Simulation summary

| Crystal | Symmetry | Case | Theory | Remark | Result |
|---|---|---|---|---|---|
| Sc2GeO2 | I4/mmm | - | TPSS | - | density of states N(E) averaged over approximately EF ± 0.4 eV 0.251 states/eV per atom |
| NiCoFe₂ | R3m | - | PBEsol+DMFT | - | largest persistent d-electron local moment in the paramagnet 1.708 μ_B; highest instantaneous on-site magnetic moment of the d electrons 2.348 μ_B; quasiparticle mass enhancement 3.164 |
| Sn₁₀Au₄Ni | R3̄m | (101̄1) face, 7.9 Å film | GGA-PBEsol | - | surface energy σ 0.62 J/m² |
| perovskite zinc metagermanate | Pnma | (1 0 0) face, 5.1 Å film | HSE | - | electron affinity 4.17 eV |
| Y4Cd2MgZnAs4O4 | I-42m | - | SevenNet-0 (machine-learned potential) | - | isotropic aggregate VS 2.028 km s⁻¹; θD from elastic constants 254.5 K |
| Ta₂TiGe₃Si₃ | C2 | hafnium-for-tantalum substitution, 16.7% Hf | GGA-PBEsol | - | density of states N(E) averaged over approximately EF ± 0.4 eV 0.275 states/eV per atom |
| AlCdLa₃S₇ | P6₃ | neutral sulfur self-interstitial, 24-atom cell | vdW-DF-cx | - | theoretical widest DOS gap near the Fermi level EF 1.653 eV; theoretical energy gap between occupied and unoccupied states 1.653 eV |
| InPd₈ | I4/mmm | - | r²SCAN | - | enthalpy of formation -0.24 eV per atom |
| NiLaCa₂Sr | P4/mmm | neutral missing nickel atom, 30-atom cell, from the pure elements | rev-vdW-DF2 | doubtful: it includes the strain energy of another functional's geometry | ΔEf 0.77 eV |
| InAl5As6 | Pm | - | PET-MAD-S 1.6 (machine-learned potential) | - | enthalpy of formation -0.57 eV per atom |
| Zn₄MgSeTe₄ | Cm | - | GGA-PBEsol | - | lattice parameter along the a axis 7.378 Å; lattice constant b 4.273 Å; unit-cell edge length c 17.73 Å; D_calc 5.251 g cm⁻³; mean nearest-neighbor separation 2.585 Å; mean Te–neighbor distance (4 nearest neighbors) 2.646 Å |
| In₆P₂As₃Sb | Pmm2 | - | PET-OMAD-S (machine-learned potential) | - | θD from elastic constants 234.9 K |
| SrZnF4 | I41/a | (001) surface, 11.6 Å film | r²SCAN | - | electron affinity 2.65 eV |
| Ag₅Pd₄ | I4/mmm | - | GGA-PBEsol | - | enthalpy of formation -0.04 eV per atom |
| Ni₈Ir₂Fe | C2/m | (0 0 1) face, 10.9 Å film | r²SCAN | - | mean nearest-neighbor separation 2.435 Å; film thickness measured between the outermost atomic centers 10.04 Å; smallest interatomic separation 2.365 Å |
| In₂Au₄Sb | P2₁/m | neutral indium on the antimony site, 28-atom cell, from the pure elements | SevenNet-l3i5 (machine-learned potential) | - | ΔEf -0.24 eV |